{"compound": "Ca2SnO4 (101) deposited on YVO4 (110)", "method": "r2SCAN+rVV10 with HSE06 band edges", "valence offset (film less substrate) [eV]": 0.447, "conduction offset (film less substrate) [eV]": 0.468}
{"compound": "TiS3 (001) deposited on CaO2 (001)", "method": "r2SCAN+rVV10 with HSE06 band edges", "valence offset (film less substrate) [eV]": 0.845, "conduction offset (film less substrate) [eV]": -3.18}
{"compound": "AgInS2 (110) deposited on Ge (110)", "method": "r2SCAN+rVV10 with HSE06 band edges", "valence offset (film less substrate) [eV]": -1.38, "conduction offset (film less substrate) [eV]": -0.602}
{"compound": "RbHgF3 (110) deposited on RbCaF3 (110), lattice match 2", "method": "r2SCAN+rVV10 with HSE06 band edges", "valence offset (film less substrate) [eV]": 2.29, "conduction offset (film less substrate) [eV]": -4.20}
{"compound": "BaSe (100) deposited on rhombohedral LaAlO3 (01-12)", "method": "r2SCAN+rVV10 with HSE06 band edges", "valence offset (film less substrate) [eV]": 0.939, "conduction offset (film less substrate) [eV]": -1.64}
{"compound": "Pnma SnSe(100) on P63/mmc SrIn2P2(10-10)", "method": "r2SCAN+rVV10 with HSE06 band edges", "valence offset (film less substrate) [eV]": -1.27, "conduction offset (film less substrate) [eV]": -1.29}
{"compound": "trigonal GeO2 (10-10) deposited on InGaN2 (010) [wurtzite (10-10)]", "method": "r2SCAN+rVV10 with HSE06 band edges", "valence offset (film less substrate) [eV]": -2.39, "conduction offset (film less substrate) [eV]": 1.44}
{"compound": "Pm-3m SrTiO3(110) on R-3m SnSb2Te4(0001)", "method": "r2SCAN+rVV10 with HSE06 band edges", "valence offset (film less substrate) [eV]": -2.69, "conduction offset (film less substrate) [eV]": 0.428}
{"compound": "AlInP2 (100) [zincblende (110)] deposited on ZnSe (110)", "method": "r2SCAN+rVV10 with HSE06 band edges", "valence offset (film less substrate) [eV]": 0.386, "conduction offset (film less substrate) [eV]": 0.231}
{"compound": "ZnSe (110) deposited on BP (110)", "method": "r2SCAN+rVV10 with HSE06 band edges", "valence offset (film less substrate) [eV]": -0.996, "conduction offset (film less substrate) [eV]": -0.605}
{"compound": "tetragonal ZrO2 (001) deposited on PbS (100)", "method": "r2SCAN+rVV10 with HSE06 band edges", "valence offset (film less substrate) [eV]": -3.78, "conduction offset (film less substrate) [eV]": 1.47}
{"compound": "InGaP2 (112) [zincblende (110)] deposited on Ge (110), lattice match 2", "method": "r2SCAN+rVV10 with HSE06 band edges", "valence offset (film less substrate) [eV]": -0.943, "conduction offset (film less substrate) [eV]": 0.166}